DFT results

compound & system & theory & remark & ionisation energy (from the bulk band edge, polarization's positive face) [eV] & ionisation energy (from the bulk band edge, polarization's negative face) [eV] \\
\hline
a free-standing (011) film of 8 cation layers cut from polar orthorhombic (Pca21) ZrO2 & polar axis c, with 1 × (NH2⁻ added on the positive face and H⁺ added on the negative face) per 38 Å² cell & HSE06 on r2SCAN+rVV10 geometries & this method missed its lab check; sensitive to the arrangement of H; the k-mesh can miss a band edge & 7.78 & 6.78 \\